Within LDA on r2SCAN+rVV10 geometries, a vacuum-separated Hf0.5Zr0.5O2 (-101) slab containing 8 cation layers and constructed from the monoclinic structure (space group P21/c) (Hf and Zr in alternate planes, with 1 × (O replaced by NH) on each face per 35 Å² cell) (remark: not checked against measurements) is found to have a γ_surf (mean of both faces, relative to the crystal and free NH3 and H2O at 0 K) of 2.1 J/m^2, an energy with respect to the bulk monoclinic (P21/c) phase and isolated NH3 and H2O molecules at 0 K of 563.4 meV per cation and a surface functionalization energy per O replaced by NH (from the bare film, reactant NH3, byproduct H2O, negative if downhill) of 1.056 eV.
The reaction N-H* + Ru(tmm)(CO)3 → N-Ru(CO)3(tmm·H)* (Ru(tmm)(CO)3 = tricarbonyl(trimethylenemethane)ruthenium) at a full inhibitor layer of dichlorodimethylsilane (bound by SiMe2Cl2 + H* → SiC2H6Cl* + HCl; 2.6 per nm²), less one molecule per cell, on non-crystalline Si3N4 with 4.3 surface NH2 and 4.3 surface NH per square nanometer (1.16 nm² cell, gas at 10 Pa) was studied in transition-state theory on rev-vdW-DF2//r2SCAN+rVV10 (remark: not checked against measurements; from a constrained structure, not a true saddle; its edge-sharing tetrahedra may be unusually reactive; one patch of a glass that a learned potential made; the product can fall back, so it assumes a further step that takes 1 s; the slab has a lower form; the true top may be higher; with estimated vibrations), where its log10 of the site-normalised net rate (s⁻¹) at 150 °C, parallel reactions not considered equals -16.0, its log10 of the site-normalised net rate (s⁻¹) at 250 °C, parallel reactions not considered equals -15.6 and its log10 of the site-normalised net rate (s⁻¹) at 350 °C, parallel reactions not considered equals -15.2.
the gas-phase EI fragmentation CHFI + e⁻ → [CHI]⁺ + F + 2e⁻ was studied in PBE0-D3(BJ)//ωB97X-D3(BJ) (remark: not checked against measurements), where its thermochemical threshold at 0 K equals 13.50 eV.
Within ωB97M-V//ωB97X-D3(BJ), the gas-phase dissociative electron attachment e⁻ + Si(NMe2) → Si + NMe2⁻ (remark: not checked against measurements) is found to have a thermochemical threshold at 0 K of 3.47 eV.
Within transition-state theory on optB88-vdW//r2SCAN+rVV10, the reaction O-H* + HfCp2Me2 → O-Hf(C5H5)2Me* + CH4 (HfCp2Me2 = bis(cyclopentadienyl)dimethylhafnium) at a full inhibitor layer of acetic acid (bound by AcOH + OH* → C2H3O2* + H2O; 3.4 per nm²) on a-SiO2 with an OH site density of 4.1 sites/nm² (1.45 nm² cell, gas at 10 Pa) (remark: not checked against measurements; a spectator ligand has slipped on or left its metal; one patch of a glass that a learned potential made; the slab has a lower form; with estimated vibrations) is found to have a log10 of the site-normalised net rate (s⁻¹) at 150 °C, parallel reactions not considered of -9.5, a log10 of the site-normalised net rate (s⁻¹) at 250 °C, parallel reactions not considered of -8.0 and a log10 of the site-normalised net rate (s⁻¹) at 350 °C, parallel reactions not considered of -7.0.
Ga at the Σ5 symmetric tilt grain boundary on the (310) plane with [001] tilt axis in fcc Ag (most stable interstitial site, one solute atom per 1.07 nm²) was studied in r2SCAN meta-GGA (remark: this method missed its lab check), where its segregation energy from substitutional solution in bulk silver (negative when the solute is bound) equals -0.22 eV.
the elementary step BH3* + F* → BH2* + HF* on Ir(211) was studied in r2SCAN+rVV10//rev-vdW-DF2 (remark: the same calculation in rev-vdW-DF2 missed its lab check; an earlier saddle may be higher), where its activation energy relative to the separately adsorbed reactants equals 0.76 eV.
Within HSE06 hybrid DFT, Pca21-phase ZrO2 with scandium on 6.25% of its cation sites, 1.56% of its O sites vacant to compensate and a further 3.12% vacant without compensation (stress-free, one quasi-random Zr30Sc2O61 cell) (remark: not checked against measurements) is found to have a ⟨ε^S⟩, static relative permittivity of 25.2, a mean optical dielectric constant of 4.98, a κ along the long axis a (static, fixed strain) of 21.0, a static relative permittivity ε_r along the b axis at constant strain of 25.9 and a polar-axis (c) static dielectric constant, strain-clamped of 28.7.
The removal of one surface atom as SiCl4(g) on Si(111), with one Cl on each top Si atom, after adsorbing 1.7 Cl per nm² (1.15 nm² cell) was studied in rev-vdW-DF2//r2SCAN+rVV10 (remark: not checked against measurements; a rebuilt layer, which a real surface needn't reach; an upper bound; its electronic state is in doubt), where its ΔE_rem (minimum over sites found, any ligands supplied by the surface) equals 1.27 eV.
Within r2SCAN meta-GGA, an In atom (bonded to 5 O; 3.76 Å from the defect) at an O vacancy (charge +2; the missing O was bonded to 1 Ga and 2 Zn; nearest metals Zn at 2.0 Å, Ga at 2.1 Å, Zn at 2.3 Å, In at 3.5 Å and Ga at 3.6 Å) in a-InGaZnO (In:Ga:Zn = 4:2:3) (remark: not checked against measurements; a learned potential made the glass; without the cell's charged background, about 0.2 eV higher per unit of positive charge; with the core hole its sign may differ) is found to have an initial-state In 1s core-level binding energy shift relative to the In average in the defect-free film of 0.32 eV and a change in the atom's initial-state In 1s binding energy on introducing the defect of 0.39 eV.
A pair made of a nitrogen substitutional on oxygen and a nitrogen substitutional on oxygen (N(O)–N(O)) in corundum (Al2O3) (in its lowest form at each charge) was studied in HSE06 hybrid DFT (remark: not checked against measurements), where its (0/+1) level relative to the valence band maximum equals 2.34 eV, its pressure dependence of the (+1/0) level above E_V, d(E_T − E_V)/dP equals -11 meV/GPa and its pressure dependence of the (+1/0) level depth below E_C, d(E_C − E_T)/dP equals 62 meV/GPa.
A nitrogen substitutional on oxygen (N(O)) in cubic Y2O3 (charge -1, C1 symmetry) was studied in RPBE at r2SCAN's lattice, where its average N–Y bond length over 4 bonds to the defect N equals 2.235 Å.
Within r2SCAN-D4//ωB97X-D3(BJ), the electron-induced ion-pair dissociation of gaseous Pd(CO)4 into CO⁺ and Pd(CO)3⁻ (remark: not checked against measurements) is found to have a thermochemical threshold at 0 K of 13.21 eV.
Within HSE06 hybrid DFT, hydrogen interstitial migration in ZnO (path: the lowest for long-range travel, charge +1) (remark: not checked against measurements) is found to have a migration energy of 0.79 eV.
RbAu3Ga2 in Pnma (r2SCAN structure, axes b < c < a) was studied in DFT (PBEsol), where its a-axis ρ₀λ figure of merit in the constant-mean-free-path approximation equals 33.6 ×10⁻¹⁶ Ω m², its ρλ along the b axis at constant λ equals 19.9 ×10⁻¹⁶ Ω m², its c-axis ρ₀λ figure of merit in the constant-mean-free-path approximation equals 53.6 ×10⁻¹⁶ Ω m² and its ratio λ/⟨σ⟩ of mean free path to direction-averaged conductivity (constant λ) equals 30.4 ×10⁻¹⁶ Ω m².
Within PBE0-D3(BJ)//ωB97X-D3(BJ), the gas-phase dissociative ionization e⁻ + InH2(NHtBu) → InH2⁺ + NHtBu + 2 e⁻ (remark: not checked against measurements) is found to have a thermochemical threshold at 0 K of 9.59 eV.